First-principles data

amorphous Ga-Zn oxide (Ga:Zn = 2:1), O atom (bonded to 1 Ga and 2 Zn at 1.81 to 1.96 Å), defect-free, quenched sample 5 by HSE06 on r²SCAN geometries (remark: such values missed their lab check; a learned potential made the glass) -> ¹⁷O quadrupole coupling constant (C_Q) 5.24 MHz
amorphous In-Zn oxide (In:Zn = 1:5), O atom (bonded to 1 In and 3 Zn; 3.28 Å from the defect) at an O vacancy holding one H (charge -1; as H on metal; the missing O was bonded to 1 In and 3 Zn; nearest metals Zn at 1.7 Å, Zn at 1.9 Å, In at 2.1 Å, Zn at 2.6 Å and Zn at 2.9 Å) by r2SCAN (remark: such values missed their lab check; a learned potential made the glass; it may ionize in a larger cell; metals trap two of the electrons, and in HSE06 such forms are almost never as stable as charge +1) -> ¹⁷O quadrupole coupling constant (C_Q) -2.26 MHz, electric field gradient asymmetry parameter 0.57
amorphous InGaO_x (In/Ga = 2/1), O atom (bonded to 2 In and 1 Ga; to 2 In and 2 Ga without the defect; 2.80 Å from the defect) at an O vacancy (charge +2; the missing O was bonded to 3 Ga; nearest metals Ga at 2.2 Å, Ga at 2.5 Å, Ga at 2.6 Å, Ga at 2.8 Å and Ga at 3.1 Å) by r2SCAN (remark: such values missed their lab check; a learned potential made the glass; the structure isn't a minimum in HSE06) -> ¹⁷O quadrupole coupling constant (C_Q) 3.85 MHz, electric field gradient asymmetry parameter 0.84
amorphous multicomponent oxide with In, Ga and Zn cations in a mole ratio of 2:1:3, O atom (bonded to 1 In, 1 Ga and 2 Zn; 3.05 Å from the defect) at an O vacancy holding one H (charge -1; as H on metal; the missing O was bonded to 2 In, 1 Ga and 1 Zn; nearest metals In at 2.0 Å, In at 2.2 Å, Zn at 2.5 Å, Ga at 3.0 Å and Zn at 3.1 Å) by r2SCAN (remark: such values missed their lab check; a learned potential made the glass; metals trap two of the electrons, and in HSE06 such forms are almost never as stable as charge +1) -> ¹⁷O quadrupole coupling constant (C_Q) 1.68 MHz, electric field gradient asymmetry parameter 0.84
amorphous GaZnO_x (Ga/Zn = 5/1), O atom (bonded to 3 Ga and 1 Zn; to 3 Ga without the defect; 2.80 Å from the defect) at an O vacancy holding one H (charge -1; as H on metal; the missing O was bonded to 3 Ga; nearest metals Ga at 1.6 Å, Ga at 1.7 Å, Ga at 2.1 Å, Ga at 3.2 Å and Ga at 3.6 Å) by r2SCAN (remark: such values missed their lab check; a learned potential made the glass; metals trap two of the electrons) -> ¹⁷O quadrupole coupling constant (C_Q) -3.35 MHz, electric field gradient asymmetry parameter 0.40
amorphous In-Ga-Zn oxide (In:Ga:Zn = 1:3:2), O atom (bonded to 1 In and 2 Ga; to 1 In, 2 Ga and 1 Zn without the defect; 2.08 Å from the defect) at an O vacancy (charge +2; the missing O was bonded to 3 Ga and 1 Zn; nearest metals Ga at 2.1 Å, Ga at 2.3 Å, Ga at 2.3 Å, Zn at 2.4 Å and Ga at 3.0 Å) by HSE06 on r²SCAN geometries (remark: such values missed their lab check; a learned potential made the glass) -> ¹⁷O quadrupole coupling constant (C_Q) 5.69 MHz
amorphous InZnO_x (In/Zn = 5/1), O atom (bonded to 4 In; 3.69 Å from the defect) at two interstitial H from a split H2 (charge 0; as one H on metal and a hydroxyl; the metals nearest to either H are In at 1.8 Å, Zn at 2.3 Å, In at 2.6 Å, In at 2.8 Å and In at 3.2 Å) by LAK on r²SCAN geometries (remark: such values missed their lab check; a learned potential made the glass) -> ¹⁷O quadrupole coupling constant (C_Q) 2.44 MHz
amorphous In-Zn oxide (In:Zn = 2:1), O atom (bonded to 4 In at 2.14 to 2.33 Å), defect-free, quenched sample 7 by r2SCAN (remark: such values missed their lab check; a learned potential made the glass) -> ¹⁷O quadrupole coupling constant (C_Q) -1.55 MHz, electric field gradient asymmetry parameter 0.86
amorphous multicomponent oxide with In, Ga and Zn cations in a mole ratio of 2:1:2, O atom (bonded to 2 In and 1 Zn; to 2 In, 1 Ga and 1 Zn without the defect; 3.25 Å from the defect) at an O vacancy holding two H (charge +2; as one H on metal and a hydroxyl; the missing O was bonded to 3 In and 1 Zn; nearest metals Zn at 1.9 Å, In at 2.1 Å, In at 2.2 Å, Ga at 3.7 Å and In at 3.8 Å) by HSE06 on r²SCAN geometries (remark: such values missed their lab check; a learned potential made the glass; the sign means little, as η is near 1) -> ¹⁷O quadrupole coupling constant (C_Q) -3.88 MHz
amorphous InGaO_x (In/Ga = 3/1), O atom (bonded to 3 In and 1 Ga; 3.19 Å from the defect) at an O vacancy (charge 0; the missing O was bonded to 4 In; nearest metals In at 1.8 Å, In at 2.0 Å, In at 2.4 Å, In at 2.6 Å and In at 3.3 Å) by r2SCAN (remark: such values missed their lab check; a learned potential made the glass; it may ionize in a larger cell) -> ¹⁷O quadrupole coupling constant (C_Q) -1.29 MHz, electric field gradient asymmetry parameter 0.22
amorphous In-Ga-Zn oxide (In:Ga:Zn = 10:1:1), O atom (bonded to 3 In and 1 Zn; 3.22 Å from the defect) at interstitial H (charge -1; as a hydroxyl; nearest metals Zn at 2.5 Å, In at 2.6 Å, In at 2.8 Å, In at 2.9 Å and In at 3.3 Å) by r2SCAN (remark: such values missed their lab check; a learned potential made the glass; it may ionize in a larger cell; metals trap two of the electrons, and in HSE06 such forms are almost never as stable as charge +1; the sign means little, as η is near 1) -> ¹⁷O quadrupole coupling constant (C_Q) -2.50 MHz, electric field gradient asymmetry parameter 0.92
amorphous In-Zn oxide (In:Zn = 1:2), O atom (bonded to 2 In and 3 Zn at 2.11 to 2.21 Å), defect-free, quenched sample 3 by r2SCAN (remark: such values missed their lab check; a learned potential made the glass) -> ¹⁷O quadrupole coupling constant (C_Q) -1.70 MHz, electric field gradient asymmetry parameter 0.59